formula, system, method, remark, result
H-terminated Ge(001)-(2×1), "reaction SnCl2(g) + H* → SnHCl2* (insertion in a surface bond) at a surface Ge atom, surface cell area 2.56 nm²", r²SCAN+rVV10, -, "ZPE(TS) − ZPE(adsorbed state) -0.04 eV; change in the transition-state energy on including ZPE, versus separated reactants -0.04 eV; zero-point vibrational energy (ZPVE) correction to the adsorption energy of the reactant before it reacts 0.01 eV; zero-point correction to ΔE_rxn, from the separated reactants to the product 0.01 eV"
O interstitial near the HfO2–Si(001) interface, "0.6 Å into the Si from interface 1, the upper (001) face of Si against HfO2, bonded to 2 Si at charge 0, bonded to 1 Hf + 1 Si at charge -2, Fermi level at the VBM of Si, against O2 molecules", HSE06 hybrid DFT, one site in one model; its depth differs with its charge; not checked against measurements, formation energy (q = -2) 0.08 eV